| Compound | Case | Method | Remark | Result |
|---|---|---|---|---|
| bare monoclinic HfO2 (-111) slab | band of the antisymmetric Si-C stretch of CH3 bonded to Si (mixed with the rock of CH3 bonded to Si; skeletal bend at Si bonded to two C, N and O; one mode per cell) at the reacting site after the step SiMe2(NMe2)2 → SiMe2(NMe2)* + NMe2*, 1.3 nm² cell | DFT-PBEsol | not checked against measurements; the product may have lower forms | infrared intensity (per cell, field normal to the surface) 0.7 km/mol |
| amorphous InGaZnO4 with 6.9 OH per nm² | band of the Si-O stretch of O bonded to Ga and Si (one mode per cell) at the reacting site after the step O-H* + Si(OEt)4 → O-Si(OEt)3* + EtOH, 1.2 nm² cell | rev-vdW-DF2 | not checked against measurements; one small patch, and a learned potential made the glass; the product may have lower forms | infrared intensity (per cell, field normal to the surface) 110 km/mol |
| Cl/Si(111) at 1 ML coverage (one Cl atop each surface Si) | band of the Si-Cl stretch of Cl bonded to Si (one mode per cell), 1.2 nm² cell | rev-vdW-DF2 | not checked against measurements | infrared intensity (per cell, field normal to the surface) 70 km/mol |
| Si0.5Ge0.5(100), with OH on each dimer's Si and H on its Ge, on alternate sides of the row | band of the skeletal bend at Hf bonded to three N and O (mixed with the torsion of CH3 bonded to N; skeletal bend at N bonded to two C and Hf; one mode per cell) at the reacting site after the step O-H* + Hf(NMe2)4 → O-Hf(NMe2)3* + HNMe2, 1.2 nm² cell | r2SCAN+rVV10 | not checked against measurements; one random arrangement of the alloy; the product may have lower forms | infrared intensity (per cell, field normal to the surface) 11 km/mol |
| SiO2(101) (α-cristobalite, 4.9 single silanols/nm²) | band of the Hf-O stretch of OH bonded to Hf (mixed with the motion of the slab's own bonds; one mode per cell) at the reacting site after the step O-HfBr3* + H2O → O-HfBr2(OH)* + HBr (earlier: HfBr4 binds at O-H and loses Br as HBr), 1.6 nm² cell | DFT-PBEsol | not checked against measurements; the product may have lower forms; less sure, as it couples to atoms that were held | infrared intensity (per cell, field normal to the surface) 2.9 km/mol |
| hydroxylated α-Al2O3(0001) surface with 15.3 bridging OH groups per nm² | band of the rock of CH3 bonded to Si (mixed with the antisymmetric Si-C stretch of CH3 bonded to Si; the 3rd highest in wavenumber of 3 such; one mode per cell) at the reacting site before the step O-SiMe3* + ZnEt2 → O-ZnEt* + SiMe3Et (earlier: SiMe3(NMe2) binds at O-H and loses NMe2 as HNMe2), 1.4 nm² cell | DFT-PBEsol | not checked against measurements | infrared intensity (per cell, field normal to the surface) 0.7 km/mol |
| clean germanium (100) surface with p(2×2) dimer buckling | band of the N-C stretch of CH3 bonded to N (mixed with the rock of CH3 bonded to N; N-C stretch of CH2 bonded to C and N; the 2nd highest in wavenumber of 3 such; one mode per cell) at the reacting site after the step Hf(NEtMe)4 → Hf(NEtMe)3* + NEtMe*, 1.3 nm² cell | r2SCAN+rVV10 | not checked against measurements; the product may have lower forms | infrared intensity (per cell, field normal to the surface) 0.0 km/mol |
| bare Ir(111) | band of the antisymmetric C-H stretch of CH3 bonded to Ir (2 modes per cell) at the reacting site before the step Me* → CH2* + H* (earlier: Me is adsorbed alone), 1.0 nm² cell | rev-vdW-DF2 | not checked against measurements | infrared intensity (per cell, field normal to the surface) 0.0 km/mol |
| clean (111) surface of rhodium | band of the antisymmetric deformation of CH3 bonded to two Rh (the lower in wavenumber of 2 such; one mode per cell) at the reacting site after the step AlMe3 → AlMe2* + Me*, 1.0 nm² cell | r2SCAN+rVV10 | not checked against measurements; the product may have lower forms | infrared intensity (per cell, field normal to the surface) 0.0 km/mol |
| clean (111) surface of silver | band of the skeletal bend at N bonded to two Ag and two C (mixed with the rock of CH3 bonded to N; one mode per cell) at the reacting site after the step SiMe3(NMe2) → SiMe3* + NMe2*, 1.2 nm² cell | rev-vdW-DF2 | not checked against measurements; the product may have lower forms | infrared intensity (per cell, field normal to the surface) 0.1 km/mol |
| 3C-SiC(001)(2×1) covered with H elsewhere | band of the bend of SiH bonded to two C and Si (the higher in wavenumber of 2 such; one mode per cell) beside the reacting site before the step C2H2(g) → C2H2* (at the two atoms of one dimer (bare Si and bare Si)), 1.5 nm² cell | r2SCAN+rVV10 | not checked against measurements; less sure, as it couples to atoms that were held | infrared intensity (per cell, field normal to the surface) 0.0 km/mol |
| AlN(10-10) with all Al on-top sites singly occupied by NH2 and all N on-top sites by H | band of the rock of CH3 bonded to C (mixed with the rock of CH2 bonded to C and N; the lower in wavenumber of 2 such; 2 modes per cell) at the reacting site after the step N-H* + Hf(NEtMe)4 → N-Hf(NEtMe)3* + HNEtMe, 0.9 nm² cell | rev-vdW-DF2 | not checked against measurements; the product may have lower forms | infrared intensity (per cell, field normal to the surface) 8.0 km/mol |
| hydroxyl-covered wurtzite-type ZnO(0001) with 5.6 bridged OH groups per nm² | band of the O-H stretch of OH bonded to three Zn (3 modes per cell) at the reacting site before the step O-H* + HfCl4 → O-HfCl3* + HCl, 1.1 nm² cell | DFT-PBEsol | not checked against measurements; the slab has an unscreened polarization field | infrared intensity (per cell, field normal to the surface) 4.9 km/mol |
| clean (110) surface of tungsten | band of the symmetric W-C stretch of C bonded to Mo, O and three W (mixed with the skeletal bend at C bonded to Mo, O and three W; the lower in wavenumber of 2 such; one mode per cell) at the reacting site after the step Mo(CO)6 → Mo(CO)5* + CO*, 1.1 nm² cell | DFT-PBEsol | not checked against measurements; the product may have lower forms | infrared intensity (per cell, field normal to the surface) 4.9 km/mol |
| GaN(10-10), with one NH2 on each top Ga and one H on each top N | band of the umbrella of CH3 bonded to Si (3 modes per cell) at the reacting site after the step N-H* + SiMe3(NMe2) → N-SiMe3* + HNMe2, 1.0 nm² cell | DFT-PBEsol | not checked against measurements; another conformer than in r2SCAN+rVV10; the product may have lower forms | infrared intensity (per cell, field normal to the surface) 22 km/mol |
| Ru(0001), with a quarter layer of O in hcp hollows (2×2) | band of the bend of CH bonded to two C and Pt (mixed with the C-C stretch of CH bonded to two C and Pt; the 3rd highest in wavenumber of 5 such; 3 modes per cell) at the reacting site after the step Pt(MeCp)Me3 → C9H15Pt* + H* (Pt(MeCp)Me3 dissociates at a C-H bond of the ring's methyl), 1.0 nm² cell | DFT-PBEsol | not checked against measurements; the product may have lower forms | infrared intensity (per cell, field normal to the surface) 9.3 km/mol |
| β-Si3N4(0001) (NH2: 6.0 nm⁻², NH: 6.0 nm⁻²) | band of the N-H stretch of hydrogen-bonded NH bonded to two Si (one mode per cell) at the reacting site after the step N-HfCl(NH2)2* + NH3 → N-Hf(NH2)3* + HCl (earlier: HfCl4 binds at N-H and loses Cl as HCl, then NH3 replaces the grafted group's Cl with NH2, releasing HCl (twice)), 1.5 nm² cell | DFT-PBEsol | not checked against measurements; the product may have lower forms; rough, from few k-points | infrared intensity (per cell, summed over both in-plane directions) 1700 km/mol |
| otherwise clean Si0.75Ge0.25(001)-2×1 | band of the bend of SiH bonded to three Si (mixed with the bend of SiH bonded to Ge and two Si; 2 modes per cell) at the reacting site before the step H* + H* → H2(g) (at the two atoms of one dimer (Si-H and Si-H)), 2.4 nm² cell | r2SCAN+rVV10 | not checked against measurements | infrared intensity (per cell, field normal to the surface) 0.0 km/mol |
| clean (111) surface of aluminum | band of the umbrella of CH3 bonded to N (one mode per cell) at the reacting site before the step SiMe3* → SiMe2* + Me* (earlier: SiMe3(NMe2) dissociates at its bond to NMe2), 1.1 nm² cell | rev-vdW-DF2 | not checked against measurements | infrared intensity (per cell, field normal to the surface) 0.0 km/mol |
| clean (111) surface of copper | band of the symmetric Ru-C stretch of CH bonded to two C and Ru (one mode per cell) at the reacting site after the step RuCp2 → Ru(C5H5)* + C5H5*, 0.9 nm² cell | DFT-PBEsol | not checked against measurements; the product may have lower forms | infrared intensity (per cell, field normal to the surface) 3.0 km/mol |